First-principles data

Al<sub>5</sub>CuNi<sub>6</sub> (Immm); r2SCAN; bulk modulus: 179 GPa
InGd (P4/mmm); r2SCAN; formation enthalpy: -0.61 eV atom⁻¹
Hf<sub>3</sub>N (P6<sub>3</sub>22); r2SCAN; C<sub>11</sub>: 272 GPa; C<sub>12</sub>: 118 GPa; C<sub>13</sub>: 94.1 GPa; C<sub>33</sub>: 315 GPa; C<sub>44</sub>: 84.2 GPa
Pu<sub>3</sub>PaRb<sub>3</sub>S<sub>8</sub> (R-3m); r²SCAN+rVV10 shifted to the HSE06 gap; calculated optical absorption onset relative to E<sub>g</sub>: 0.00 eV; photon energy at which the direct absorption coefficient reaches 10 μm⁻¹: 1.68 eV; α<sub>dir</sub>(589 nm): 0.58 per μm; ideal PCE at 0.5 μm absorber thickness (direct transitions only): 27.3 %